## Al₃MoW₂N₆ in P3m1, No. 156, In_Mo center, on 1 of 4 sublattice sites
DFT-HSE06 results
remark: doubtful: the cells may differ in a second way, such as a distortion that only some of them made, so their differences needn't come from the stated change
electronic DOS in a window of about ±0.4 eV centered on the Fermi energy: 0.158 states/eV per atom
electron spin polarization in an energy window around EF: -20.70 %
net spin magnetisation per cell: 3.747 μ_B
maximum local spin moment: 0.441 μ_B

## SnSi₃CGe₃ in Pmm2, No. 25, N_C center, on 1 of 4 sublattice sites
DFT-HSE06 results
electronic DOS in a window of about ±0.4 eV centered on the Fermi energy: 0.118 states/eV per atom

## Co₂IrTi₃ in P4/mmm, No. 123, Pd_Co center, on 1 of 8 sublattice sites
DFT-PBEsol results
remark: doubtful
electronic DOS in a window of about ±0.4 eV centered on the Fermi energy: 1.027 states/eV per atom
electron spin polarization in an energy window around EF: 1.98 %
net spin magnetisation per cell: 0.982 μ_B
maximum local spin moment: 0.831 μ_B

## RuWO5 in Pmma, neutral Ru-on-W antisite, 28-atom cell
DFT-PBEsol results
electronic DOS in a window of about ±0.4 eV centered on the Fermi energy: 0.404 states/eV per atom

## delafossite CoPdO₂ in R3̄m, No. 166, B_Co center, on 1 of 7 sublattice sites
DFT-HSE06 results
electronic DOS in a window of about ±0.4 eV centered on the Fermi energy: 0.085 states/eV per atom

## Al₄Ni₂MoTi in Pmm2, No. 25, Mo_Ti⁰ center, 32-atom supercell
SG4 results
electronic DOS in a window of about ±0.4 eV centered on the Fermi energy: 0.609 states/eV per atom

## Rh₃Ca₂P in R3̄m, No. 166, Rh_Ca⁰ center, 24-atom supercell
DFT-r2SCAN results
electronic DOS in a window of about ±0.4 eV centered on the Fermi energy: 0.647 states/eV per atom

## V₂TiGe₂ in P4/mbm, No. 127
DFT-PBEsol results
electronic DOS in a window of about ±0.4 eV centered on the Fermi energy: 0.616 states/eV per atom

## Al₂Ti in P6₃/mmc, No. 194, Mn_Ti center, on 1 of 12 sublattice sites
HSE12s results
remark: doubtful: the cells may be in different spin or electronic states, so their differences needn't come from the stated change
electronic DOS in a window of about ±0.4 eV centered on the Fermi energy: 0.225 states/eV per atom

## NiZr₂Si₃ in Fmmm, No. 69, V_Zr⁰ center (next to 2 Ni and 10 Si), 24-atom supercell
DFT-PBEsol results
electronic DOS in a window of about ±0.4 eV centered on the Fermi energy: 0.387 states/eV per atom

## W₄GeSi₇ in P4mm, No. 99, Ga_Si center (site 4 of 5), on 1 of 28 sublattice sites
r²SCAN+SOC results
electronic DOS in a window of about ±0.4 eV centered on the Fermi energy: 0.161 states/eV per atom

## PbLaO in P4/nmm, No. 129
DFT-r2SCAN results
remark: doubtful
electronic DOS in a window of about ±0.4 eV centered on the Fermi energy: 0.243 states/eV per atom